DFT results

Formula  Space group  System  Method  Remark  Result
GaN capped with Si3N4 on its polar surfaces  -  N atom (bonded to 3 Si at 1.79 to 1.82 Å; 2.3 Å from the defect's centre; 4.8 Å into the amorphous Si3N4 from the interface at the Ga face (0001) of GaN) at an N vacancy (charge +1; 3.7 Å into the amorphous Si3N4 from the interface at the Ga face (0001) of GaN) in a stack  r²SCAN ΔSCF on HSE06 geometries  atoms' shifts narrowly missed their lab check; one small model of the interface; includes a wider rearrangement of the stack; a lower structure may be missing  N 1s core-level shift relative to the same atom in the defect-free structure 0.56 eV
amorphous 1:1:4 indium-gallium-zinc oxide  -  Zn atom (bonded to 3 O and 1 H; to 4 O without the defect; 1.71 Å from the defect) at interstitial H (charge -1; as H on metal; nearest metals Zn at 1.6 Å, Zn at 1.7 Å, In at 2.9 Å, In at 2.9 Å and Zn at 3.0 Å)  LAK on r²SCAN geometries  such values missed their lab check; a learned potential made the glass; usually not the lowest form at this charge  zinc-67 quadrupolar coupling C_Q -19.9 MHz
a free-standing (111) film of 6 cation layers cut from polar orthorhombic (Pca21) ZrO2  -  polar axis c, with 1 × (OH⁻ added on the positive face and H⁺ added on the negative face), doped with 2 La for Zr and 1 O vacancy per 46 Å² cell, dopants in the outermost cation layer at the polarization's negative face  PBEsol on r²SCAN+rVV10 geometries  not checked against measurements; includes a lasting rearrangement of the host; sensitive to the arrangement of H  doping-induced shift of the vacuum level at the positive polar face relative to that at the negative polar face 0.58 eV
reaction Ru(C2H5)Cp(CO)2* → Ru(cyclo[CCHCHCHCH])(C2H5)(CO)2* + H* on Ru(10-15) precovered with 8.9 O per nm²  -  A = 1.69 nm²  harmonic transition-state theory on optB88-vdW//rev-vdW-DF2  the same calculation in rev-vdW-DF2 missed its lab check on clean surfaces' barriers; the layer rearranges into a higher form than its reference, and a lower one may exist; the layer has a lower arrangement that the search missed; the search may have missed a lower arrangement of the layer; may be too fast, as any rise to the separated fragments isn't counted  decadic logarithm of the forward rate coefficient in s⁻¹ at 200 °C 6.0; decadic logarithm of the forward rate coefficient in s⁻¹ at 300 °C 7.3; decadic logarithm of the forward rate coefficient in s⁻¹ at 400 °C 8.2
perovskite BaZrO3 with 1 Ge for Zr in 8 formula units  -  stress-free, space group Pm-3m  r²SCAN+rVV10  not checked against measurements; its symmetry isn't settled  mean bond distance around Ba 2.940 angstrom; shortest bond distance involving barium 2.904 angstrom; effective coordination number of Ba 12.0; maximum displacement of barium atoms from their ideal sites 0.05 angstrom; mean bond distance around Zr 2.091 angstrom; shortest bond distance involving zirconium 2.069 angstrom
zinc-blende aluminum arsenide  -  missing As atom, overall spin moment 1 μB when the defect charge is 0, 0 μB when it is -1  DFT-HSE06  one charge is never the lowest (negative U); such barriers missed their lab check, and real ones can be far lower  classical electron-capture energy barrier from the crossing of the configuration-coordinate curves, initial charge 0 0.05 eV; electron capture barrier from Marcus theory (initial charge state 0) 0.07 eV; Marcus barrier height for hole trapping at the defect with charge -1 0.24 eV
bulk AlN (P63mc) in which oxygen occupies 2.78% of the nitrogen positions (impurity density 1.3×10²¹ cm⁻³)  -  periodically repeated neutral dopants, lattice constants fixed at the undoped r2SCAN values, no SOC  HSE06 on r²SCAN geometries  this method missed its lab check  conductivity effective mass along c (pristine host, rigid-band model, same electron density) 0.429 mₑ; optical mass tensor component normal to c for undoped host bands rigidly filled to the same electron density 0.507 mₑ
ZrSi2  Cmcm  V migration by the interstitial mechanism, axes c < a < b  PBEsol on r²SCAN geometries  -  transition-state vanadium magnetic moment 0 μB
pristine (111) facet of Pt  -  ordered monolayer of the carboxylic acid C12H25NO2 (R-COOH → RCOO* + ½ H2, R = 11-aminoundecyl), 4.28 molecules per square nanometre, with 2 in the computational cell  r²SCAN+rVV10 on rev-vdW-DF2 geometries  not checked against measurements  ΔE_rxn per molecule (vs uncoated surface + gas, negative if favourable) -1.37 eV; bare-substrate work function 5.83 eV
B-doped silica glass with B/Si = 4/15 (simulated as Si30B8O72)  -  reaction Si-O + HCl → Si-Cl + H-O of one molecule with one Si-O bond, molecular precursor state at one 127° Si–O–Si bridge selected for a low transition state, bond to be broken 1.62 Å, 4 O on the attacked Si, 2 Si on the leaving O  r²SCAN+rVV10  the glass is a bond-switching model  atoms-in-molecules (AIM) charge on the Si undergoing attack 3.26 e; Bader charge on the leaving O atom -1.63 e; net atomic charge of the molecule's Cl from Bader analysis -0.36 e; q_Bader(transferred H) 0.35 e
gas-phase dissociative electron attachment e⁻ + La(SiMe3)Cl2 → La(SiMe3)Cl⁻ + Cl  -  -  ωB97M-V//ωB97X-D3(BJ)  not checked against measurements  reaction threshold energy from thermochemistry at 0 K 4.46 eV
cluster of 4 Ni atoms on α-cristobalite SiO2(101) terminated by 2.4 OSi(CH3)3 and 2.4 OH groups per square nanometer  -  most stable cluster geometry obtained, surface reaction not included  rev-vdW-DF2  the same calculation in r2SCAN+rVV10 missed its lab check; may include a change of the surface itself; an atom lies within the surface; rests on an intact structure that is metastable against reacting with the surface; the program warned about an electronic state  Eb/n relative to isolated gas-phase atoms (positive = bound) 2.63 eV
β-silicon nitride  -  complex formed by a C dopant on a Si site and a Ge dopant on a Si site, q = +1, S = 1/2, approximately C1 symmetry  r²SCAN on HSE06 geometries  -  total carbon spin population 0.00 electrons; total germanium spin population 0.00 electrons; total nitrogen spin population 0.99 electrons; total silicon spin population 0.01 electrons
parallel WSi2N4 bilayer sliding from AbBcBbA BcCaCcB to AbBcBbA CaAbAaC stacking  -  2 GPa out-of-plane compression, bottom-to-top site notation, anions capitalized  HSE06-D3(BJ) on r²SCAN+rVV10 geometries  not checked against measurements  change in the electrostatic potential jump, upper minus lower vacuum -376.3 mV; switchable 2D polarization (half the absolute change in out-of-plane dipole moment per unit area) 1.666 pC/m
sublimation Tl4(OtBu)4(s) → Tl4(OtBu)4(g)  -  molecular crystal, space group P-43n, Z = 8 in the primitive cell  rev-vdW-DF2  this method missed its lab check on differences between like compounds; this functional's sublimation energies depend on the pseudopotentials  E_sub (no ZPE or thermal corrections) 115.2 kJ/mol; subl. enthalpy (298 K, ΔE_static − 2RT approximation) 110.2 kJ/mol; negative of the intermolecular contribution to the lattice energy (−U_inter) 122.8 kJ/mol; ΔE_relax (isolated molecule, crystal geometry → optimized geometry) -7.6 kJ/mol
non-crystalline HfO2 carrying 6.7 OH per nm² of surface  -  Ta atom (in C8H24N4Ta; bonded to 4 N, and to 2 O of the surface) of the adsorbed product of the step O-H* + Ta(NMe2)5 → O-Ta(NMe2)4* + HNMe2, coverage = 0.84/nm2  HSE06 ΔSCF on r²SCAN+rVV10 geometries  not checked against measurements; one small patch, and a learned potential made the glass; the product may have lower forms; less sure for a transition metal in a compound  Ta 4f7/2 BE shift referenced to Ta bonded to 5 N in the free pentakis(dimethylamino)tantalum molecule 0.49 eV
gaseous CoCl2(thf)  -  name: dichloro(tetrahydrofuran)cobalt  ωB97X-D3(BJ)  -  distance from central Co to ligand Cl 2.159 angstrom; cobalt–oxygen distance 2.022 angstrom; chlorine–cobalt–chlorine angle 152 degrees; narrowest Cl–Co–O angle 103 degrees; widest angle at cobalt between Co–Cl and Co–O bonds 105 degrees
rutile titanium dioxide  -  Cr dopant on a Ti site, charge +1, spin 1/2, about C1 symmetry, nucleus: Ti with 6 O at 1.92 to 2.00 Å, 2.96 Å from the atom with the most spin  r²SCAN on HSE06 geometries  not checked against measurements  CQ(⁴⁷Ti) -22.7 MHz
amorphous 2:1:1 indium-gallium-zinc oxide  -  O atom (neighbours Ga at 1.92 Å (which has 5 O), In at 2.06 Å (4 O), Zn at 2.07 Å (4 O), Zn at 2.08 Å (4 O); 3.68 Å from the defect) at an O vacancy holding one H (charge 0; as H on metal; the missing O was bonded to 3 In and 1 Zn; nearest metals In at 2.0 Å, In at 2.1 Å, In at 2.4 Å, Zn at 2.5 Å and Zn at 3.5 Å)  DFT-r2SCAN  a learned potential made the glass; it may ionize in a larger cell; this form is never the stable one in HSE06  l = 0 component of the spin population in the atom's PAW augmentation sphere 0.005 electrons; np↑ − np↓ within the atomic PAW sphere 0.048 electrons
aqueous cleavage of the Si-H bond of SiH-H at an edge of a ten-atom, H-capped silicon cage mimicking a (100) face, by HF2⁻  -  3 added explicit waters, c(etchant) = 1 mol/L, along the associative path  ωB97M-V/SMD//B3LYP-D4  this method missed its lab check; the change with temperature is unreliable  Gibbs energy of activation at 80 °C taken as the largest increase from the reactants or any preceding minimum 90.9 kJ/mol; log10 of the per-bond transition state theory rate in s⁻¹ at 80 °C in 1 M etchant -0.6
amorphous Ga2O3  -  O atom (bonded to 3 Ga at 1.82 to 1.93 Å) (the higher in coupling of 2 such), defect-free, quenched sample 8  LAK on r²SCAN geometries  such values missed their lab check; a learned potential made the glass  NQCC C_Q for ¹⁷O 5.49 MHz
formation of Al(CH3)2* and CH3* from Al(CH3)3* on the (211) facet of Rh already carrying 7.5 CH3* per nm²  -  A = 1.07 nm²  harmonic transition-state theory on RPBE//rev-vdW-DF2  an adsorbed state may be short-lived; it may split as it lands; the layer rearranges into a higher form than its reference, and a lower one may exist; may be too fast, as any rise to the separated fragments isn't counted; the reactant is unbound in this method, so this means little  decadic logarithm of the forward rate coefficient in s⁻¹ at 200 °C -18.9; decadic logarithm of the forward rate coefficient in s⁻¹ at 300 °C -13.9; decadic logarithm of the forward rate coefficient in s⁻¹ at 400 °C -10.5
amorphous In-Zn mixed oxide with a molar In-to-Zn ratio of 5:1  -  O atom (bonded to 2 In and 2 Zn; 3.51 Å from the defect) at interstitial H (charge -1; as H on metal; nearest metals Zn at 1.8 Å, In at 2.0 Å, In at 3.3 Å, In at 3.3 Å and In at 3.4 Å)  HSE06 on r²SCAN geometries  such values missed their lab check; a learned potential made the glass; usually not the lowest form at this charge  NQCC C_Q for ¹⁷O 4.22 MHz
c-boron nitride  -  Fe interstitial, -1 charge state with 1 unpaired e⁻  DFT-PBEsol  from a small supercell, whose images affect the defect strongly; sensitive to a small gap between the defect's levels  on-site spring constant k_min of iron in the most compliant direction 29.7 eV/Å²; on-site force constant of Fe along the intermediate principal axis 36.5 eV/Å²; on-site IFC of Fe (stiffest axis) 59.9 eV/Å²
the reaction Ni(Me-amd)2(g) + 7/2 CH3OH(g) → Ni(s) + 7/2 CO(g) + 2 N2(g) + 8 CH4(g)  -  Me-amd: N,N'-dimethylacetamidinate  r²SCAN+rVV10//rev-vdW-DF2  this method missed its lab check, putting depositions too far uphill  reaction energy without zero-point or thermal corrections -1.44 eV; Gibbs free energy change at 200 °C for gaseous reactants and products each at 1 bar -8.13 eV; Gibbs free energy change at 300 °C for gaseous reactants and products each at 1 bar -9.34 eV; Gibbs free energy change at 400 °C for gaseous reactants and products each at 1 bar -10.53 eV
amorphous 4:1:1 indium-gallium-zinc oxide  -  O atom (bonded to 3 In and 1 Zn; 2.89 Å from the defect) at interstitial H (charge -1; as a hydroxyl; nearest metals In at 2.6 Å, In at 2.7 Å, In at 2.8 Å, Zn at 3.2 Å and In at 3.2 Å)  DFT-r2SCAN  such values missed their lab check; a learned potential made the glass; it may ionize in a larger cell; metals trap two of the electrons, and in HSE06 such forms are almost never as stable as charge +1  NQCC C_Q for ¹⁷O -2.55 MHz; EFG asymmetry parameter η 0.83
IrSi (iridium monosilicide)  Pnma  Mg diffusion via vacancies, substitutional on the Si site, paired with a Si vacancy, b < a < c setting  PBEsol on r²SCAN geometries  the same calculation in r2SCAN missed its lab check; an upper bound  activation energy of diffusion at a fixed vacancy concentration 1.04 eV
P substituting for Si at the coincidence interface of C54 TiSi2(001) with Ti-terminated TiN(111)  -  one solute per 1.38 nm² of interface, 7:19 surface-cell match, rotation angle 4.2°, TiN under -3.1% and -3.6% in-plane strain, a shortest, c longest  RPBE  not checked against measurements; an idealized interface, with no sites tried inside the TiN; the host has moments that may be an artifact; the interface was relaxed in a higher electronic state  lowest segregation energy, referenced to a substitutional site in bulk TiSi2 (negative values favour segregation) -0.57 eV
bare α-Al2O3(1-102)  -  N atom (bonded to 2 C, and to Al of the surface) of intact adsorbed pyridine, coverage 0.82 per nm²  r²SCAN ΔSCF on r²SCAN+rVV10 geometries  not checked against measurements  core-level N 1s binding-energy shift relative to N bonded to 2 C in gaseous pyridine 1.00 eV; initial-state part of the N 1s shift (relative to N bonded to 2 C in gaseous pyridine) 2.13 eV; final-state (screening) part of the N 1s shift (relative to N bonded to 2 C in gaseous pyridine) -1.13 eV
Ca-Ti co-doped h-BN-like Al0.67Sc0.33N (8.33% Ca, 8.33% Ti of cation sites), constrained to be planar  -  cell and ions relaxed to zero stress, single Al24Sc16Ti4Ca4N48 SQS cell  DFT-r2SCAN  not checked against measurements  ΔE relative to wurtzite 64.4 meV per formula unit
amorphous In-Ga oxide (In:Ga = 1:5)  -  O atom (bonded to 3 Ga at 1.87 to 2.00 Å), defect-free, quenched sample 3  r²SCAN with semicore states  such values missed their lab check; a learned potential made the glass  NQCC C_Q for ¹⁷O 5.17 MHz
V_Si near the SiO2/4H-SiC(1-100) interface  -  at a depth of 2.1 Å in the 4H-SiC from interface 2, site bound to 4 C  TASK  one site in one model; the same calculation in HSE06 missed its lab check  disproportionation energy U_eff for 2 D^q → D^(q+1) + D^(q−1), q = -2 0.58 eV